Computed values

Formula & Symmetry & Case & Functional & Remark & Binding energy (positive if they attract) [eV] \\
\hline
Mo & Im-3m & N-O pair (interstitial N and interstitial O), 108-site supercell, 2.59 Å apart, sharing 1 host neighbour, N beside 6 Mo, O beside 4 Mo & PBEsol on rescaled r²SCAN geometries & not checked against measurements; the interaction reaches far, so further shells and periodic images may matter & 0.096 \\